DFT results

Ti-Co-Cu-Sn compound TiCoCuSn in #216, (110)-oriented surface by r2SCAN meta-GGA → work function 4.58 eV